Computed values

With PET-OMAD-S (machine-learned potential), we obtain for Ge1 N8 Si2 Zr3 in Pm a lowest zone-centre optic mode frequency (negative when imaginary) of 54.74 cm^-1.

Calculations on Li2GeO3 in Cmc21 with GGA-PBE yield a lowest zone-centre optic mode frequency (negative when imaginary) of 150.1 cm^-1.

Calculations on ordered Hf₀.₅Ti₀.₅O₂ in Cmmm with GGA-PBE yield a lowest zone-centre optic mode frequency (negative when imaginary) of -191.3 cm^-1.

Calculations on PbSnCO in P3m1 with rev-vdW-DF2 yield a lowest zone-centre optic mode frequency (negative when imaginary) of 44.24 cm^-1.

Calculations on ordered Sn₀.₃₇₅Si₀.₆₂₅ in Amm2 with LDA yield a lowest zone-centre optic mode frequency (negative when imaginary) of 27.96 cm^-1.

Calculations on S2 Zr1 in P3̄m1 (at the lattice parameters of TiS₂) with vdW-DF-cx yield a lowest zone-centre optic mode frequency (negative when imaginary) of 169.5 cm^-1.

With PET-OMAD-S (machine-learned potential), we obtain for Ga1 S4 V1 in Cmmm a lowest zone-centre optic mode frequency (negative when imaginary) of -85.06 cm^-1.

With LDA, we obtain for HfPtSn in F-43m a lowest zone-centre optic mode frequency (negative when imaginary) of 157.1 cm^-1, a relative permittivity εr (electronic contribution, averaged over directions) of 15.79, a n_avg (long-wavelength limit, mean over directions) of 3.974 and a birefringence n∥ − n⊥ relative to the optic axis of 0.000.

Calculations on Na1 S2 Sb1 in R3̄m with GGA-PBEsol yield a lowest zone-centre optic mode frequency (negative when imaginary) of 77.46 cm^-1.

With SevenNet-0 (machine-learned potential), we obtain for As1 Ga1 In3 N3 in P3m1 (+2% (112̄0) biaxial strain, out-of-plane dimension fixed) (remark: doubtful: it relaxed to a cell whose proportions differ from the given one's by over 8%) a lowest zone-centre optic mode frequency (negative when imaginary) of 33.58 cm^-1.

With CHGNet 0.3.0 (machine-learned potential), we obtain for BaPd2Sb2 in P4/mmm a lowest zone-centre optic mode frequency (negative when imaginary) of 18.04 cm^-1.

With optB88-vdW, we obtain for hexagonal close-packed Li (+3.6% (112̄0) biaxial strain, out-of-plane dimension fixed) a lowest zone-centre optic mode frequency (negative when imaginary) of 128.1 cm^-1.

Calculations on t-HfO₂ (pressurized to 8 GPa) with GGA-PBE (remark: doubtful) yield a lowest zone-centre optic mode frequency (negative when imaginary) of 107.4 cm^-1 and a birefringence n∥ − n⊥ relative to the optic axis of -0.099.

Calculations on Fe1 Sb1 V1 in F4̄3m with r²SCAN yield a lowest zone-centre optic mode frequency (negative when imaginary) of 221.0 cm^-1.

Calculations on Al2 In1 N3 in Cmc2₁ (+3% (001) biaxial strain, out-of-plane dimension fixed) with MACE-MPA-0 (machine-learned potential) yield a lowest zone-centre optic mode frequency (negative when imaginary) of 112.3 cm^-1.

With GGA-PBE, we obtain for O6 Si2 Sn1 in C2 (at the lattice parameters of GeSi₂O₆) a lowest zone-centre optic mode frequency (negative when imaginary) of 118.7 cm^-1, a relative permittivity εr (electronic contribution, averaged over directions) of 2.887 and a n_avg (long-wavelength limit, mean over directions) of 1.699.

With rigid-ion Morse (force field), we obtain for Al2 Ba1 O6 Sn1 in P4/mmm a lowest zone-centre optic mode frequency (negative when imaginary) of -140.8 cm^-1.

Calculations on C1 Hf1 N1 Ti1 in P4/mmm (ε_biax = +2% in the (001) plane) with PET-MAD-S 1.6 (machine-learned potential) yield a lowest zone-centre optic mode frequency (negative when imaginary) of 191.9 cm^-1.

With PET-MAD-S 1.6 (machine-learned potential), we obtain for half-Heusler MgCuSb in F4̄3m (ε_biax = +0.75% in the (001) plane) a lowest zone-centre optic mode frequency (negative when imaginary) of 160.2 cm^-1.

With AM05, we obtain for CuAu-type In₀.₅Ga₀.₅As ([110] axis strained by +3%, remaining dimensions unchanged) a lowest zone-centre optic mode frequency (negative when imaginary) of 62.86 cm^-1.

Calculations on antifluorite K₂O (ε_[111] = +1.6%, uniaxial) with LDA yield a lowest zone-centre optic mode frequency (negative when imaginary) of 161.8 cm^-1, a relative permittivity εr (electronic contribution, averaged over directions) of 3.222, a n_avg (long-wavelength limit, mean over directions) of 1.795 and a birefringence n∥ − n⊥ relative to the optic axis of -0.006.

Calculations on As1 Bi1 Se2 Te1 in R3m (at the lattice parameters of BiSbSe₂Te) with PBE+D3(BJ) yield a lowest zone-centre optic mode frequency (negative when imaginary) of 12.59 cm^-1.

Calculations on C1 Mo2 N3 Ti2 in Pmm2 with PET-MAD-S 1.6 (machine-learned potential) yield a lowest zone-centre optic mode frequency (negative when imaginary) of -91.96 cm^-1.

Calculations on Zr2CN in P4/mmm with PET-OMat-S (machine-learned potential) yield a lowest zone-centre optic mode frequency (negative when imaginary) of 211.7 cm^-1.

With SevenNet-l3i5 (machine-learned potential), we obtain for ScN in P63/mmc a lowest zone-centre optic mode frequency (negative when imaginary) of 241.6 cm^-1.

Calculations on H3 O9 P3 Sc2 in P6₃/m with r²SCAN+D3(BJ)-ATM yield a lowest zone-centre optic mode frequency (negative when imaginary) of 68.78 cm^-1.

Calculations on Hf1 Mn1 P1 in P4/nmm with PET-OMat-S (machine-learned potential) yield a lowest zone-centre optic mode frequency (negative when imaginary) of 112.6 cm^-1.

Calculations on Mg3PdAu8 in P-4m2 with EAM (force field) yield a lowest zone-centre optic mode frequency (negative when imaginary) of 18.77 cm^-1.

Calculations on O3 Re1 in P6₃22 (ε_biax = +1.5% in the (0001) plane) with MACE-MPA-0 (machine-learned potential) yield a lowest zone-centre optic mode frequency (negative when imaginary) of 174.0 cm^-1.

With LDA, we obtain for cubic SrTiO₃ (ε_[111] = -1.5%, uniaxial) a lowest zone-centre optic mode frequency (negative when imaginary) of 66.42 cm^-1 and a relative permittivity εr (electronic contribution, averaged over directions) of 6.362. When unstrained SrTiO3 (Pm-3m) is measured, the electronic permittivity is 6.1 (from refractive index squared).

With GFN1-xTB (tight binding), we obtain for Ga2AlAs3 in Imm2 (-0.8% uniaxial strain along [010]) a lowest zone-centre optic mode frequency (negative when imaginary) of 60.28 cm^-1.

Calculations on ordered In₀.₅Al₀.₅Sb in P3m1 (at the lattice parameters of InGaSb₂) with GGA-PBEsol yield a lowest zone-centre optic mode frequency (negative when imaginary) of 34.55 cm^-1.